We ran DFT-PBE on HfTa2Nb4N7 [No. 12] and found that its volume per atom is 11.0 Å3/atom.
When Hf2ZrNbN4 [No. 65] is calculated with DFT-r2SCAN, the volume per atom is 11.5 Å3/atom.
We ran DFT-PBE on Ti4GeCSn2 [No. 6] and found that its volume per atom is 19.3 Å3/atom.
When RuCo2Pd [No. 123] is calculated with PET-OMat-S (machine-learned potential), the volume per atom is 13.1 Å3/atom.